Calculated properties

Crystal & Symmetry & System & Functional & Remark & Result \\
\hline
ZnLa2MnO6 & R-3 & - & MACE-MPA-0 (machine-learned potential) & - & volume per atom 12.3 Å3/atom \\
C6H18Cr2N12 & R-3 & at 1 GPa & hybrid DFT (HSE06) & - & calculated energy gap 4.60 eV \\
CuAlO2 & I-42d & - & DFT (LDA) & - & E_form -2.25 eV per atom \\
Zr3Co4Ge2Si2 & Immm & - & DFT (PBEsol) & - & lowest optical phonon frequency at Γ (imaginary shown as negative) 114.1 cm^-1 \\
CdZrO3 & R-3c & - & MACE-MPA-0 (machine-learned potential) & without LO-TO splitting & highest optical phonon frequency at Γ 706 cm^-1 \\
RbFeF6 & R-3m & spins 120° spiral & hybrid DFT (HSE06) & - & calculated energy gap 3.65 eV \\
Nb2Mn2FeAl & Cmcm & - & hybrid DFT (HSE06) & - & calculated energy gap 0.00 eV \\
Bi3RuAl2O9 & P-3m1 & - & HSE03 & - & maximum spin magnetic moment on a single atom 0.686 μB \\
MgHgSi2As4 & Aem2 & - & PET-OMAD-S (machine-learned potential) & - & compression modulus 59 GPa \\
Sr3N2 & C2/m & +3% uniaxial strain along [100] & DFT (PBEsol) & - & volume per atom 21.0 Å3/atom \\
Hf2PdZn & Fm-3m & - & DFT (PBEsol) & - & lowest optical phonon frequency at Γ (imaginary shown as negative) 79.36 cm^-1 \\
LiIn2S3I & Cm & on the lattice of LiIn2Se3I & hybrid DFT (HSE06) & doubtful & mh* (harmonic average over directions) 1.152 m_0 \\